Simulation summary

Within r²SCAN, InZnCaBa (F-43m) is found to have a lowest optical phonon at the zone centre (negative if imaginary) of 57.82 cm⁻¹. Rh<sub>4</sub>Sc<sub>4</sub>Y<sub>5</sub> (I4/m) was studied in r2SCAN+rVV10+SOC, where its density of states within about 0.4 eV of the Fermi level equals 0.936 states/eV per atom. ReW<sub>3</sub>SSe<sub>7</sub> (Pm) was studied in r2SCAN+rVV10, where its density of states within about 0.4 eV of the Fermi level equals 0.206 states/eV per atom, its spin polarisation near the Fermi level equals 13.10 % and its largest spin moment on one atom equals 0.391 μB. Within r²SCAN, the neutral scandium vacancy (VSc) in cubic Laves phase Ir<sub>2</sub>Sc (24-atom cell) is found to have a density of states within about 0.4 eV of the Fermi level of 0.764 states/eV per atom. Within HSE, a calcium-for-barium substitution (CaBa) (8-fold site) in monoclinic dibarium titanate (1 in 8) is found to have a substitution energy of 0.15 eV. Ni<sub>3</sub>Sc<sub>2</sub>Ge (P6<sub>3</sub>/mmc) was studied in PET-OMat-S (machine-learned potential), where its elastic constant C44 equals 45.62 GPa, its highest zone-centre vibration of the computed cell equals 312.7 cm⁻¹, its Poisson's ratio (Hill average) equals 0.286, its longitudinal speed of sound in a polycrystal equals 5.782 km/s, its transverse speed of sound in a polycrystal equals 3.163 km/s and its elastic Debye temperature equals 432.7 K. Pt<sub>3</sub>Ru<sub>2</sub>Cr (Amm2) was studied in r2SCAN-L, where its computed band gap equals 0.00 eV. A calcium-for-potassium substitution (CaK) in tetragonal perovskite potassium metaniobate (12.5% Ca) was studied in GGA-PBEsol, where its lattice constant a equals 3.984 Å, its lattice constant c equals 3.984 Å, its mean distance from the doped site to its 12 nearest neighbours equals 2.756 Å and its change in volume per atom equals -1.301 %.